First-principles data

| Crystal | Symmetry | System | Functional | Result |
|---|---|---|---|---|
| orpiment (As2S3) | - | substitutional Sb on the S site (site 1 of 3), site fraction 1/24 | DD-RSH-CAM | theoretical E_LUMO − E_HOMO 1.354 eV; net magnetic moment of the simulation cell (spin only) 1 Bohr magnetons; largest local spin magnetic moment μ_spin 0.496 Bohr magnetons |
| Ga7AlP2As6 | R3m, no. 160 | substitutional Si on the Ga site (site 6 of 7), site fraction 1/21 | DFT-HSE06 | theoretical E_LUMO − E_HOMO 0.000 eV |
| CdHg2S3 | Cc, no. 9 | substitutional Se on the S site (site 3 of 3), site fraction 1/18 | vdW-DF-cx | theoretical E_LUMO − E_HOMO 0.000 eV |
| chalcopyrite AgInSe2 | - | substitutional Pt on the In site, site fraction 1/8 | r2SCAN+D3(BJ) | theoretical E_LUMO − E_HOMO 0.000 eV |